Computed values

When the (101) surface of Sr2Pd2In in #15 is calculated with r2SCAN, the electron work function is 3.1 eV.

When Ca3SbAs in #62 is calculated with HSE06, the theoretical bandgap is 1.3 eV.

When beta-ZrNBr is calculated with HSE06+D3, the E_f is -1.9 eV atom⁻¹.

When cubic CsSnBr3 is calculated with HSE06, the theoretical direct gap Eg^dir is 0.68 eV.

When Se in Al48N48 at +1.3% strain is calculated with HSE (32% exact exchange), the formation energy relative to the unstrained binary compounds is 0 meV per cation.

When Si: silicon with 1 As and 1 C added, and 3 Si removed, structure 72c75f is calculated with r2SCAN, the total energy change from the initial state is -0.36 eV.

In the lab, TiGa3 (I4/mmm) shows a band gap of 0 eV (tetragonal, a metal, no gap). We ran r2SCAN+rVV10 on D022-TiGa3 and found that its theoretical bandgap is 0.0 eV.

We ran r2SCAN on the (201) surface of CaDySi in #62 and found that its electron work function is 2.9 eV.

We ran r2SCAN on Ba2BiMgO6 in Fm-3m and found that its E_f is -2.2 eV atom⁻¹.

When HfO2: monoclinic HfO2 with 1 Si and 2 H added, and 1 Hf and 1 O removed, in charge state −2, structure a43e76 is calculated with our DFT code (PBEsol), the total energy change from the initial state is -1.02 eV.

When a Σ5(210) boundary in silver decorated with boron and zirconium is calculated with VASP (PBEsol), the W_sep is 2.31 J/m² and the GB expansion δz is 0.940 Å.

We ran r2SCAN on the (310) surface of zircon-type NdVO4 and found that its surface energy per unit area is 0.8 J/m².